Formula	Symmetry	Case	Theory	Density of states within about 0.4 eV of the Fermi level [states/eV per atom]	Net spin moment of the cell [μB]	Largest spin moment on one atom [μB]
TiCoAgAl	P4mm	neutral Al-on-Ag antisite, 32-atom cell	DFT (LDA)	0.879	0.000	0.000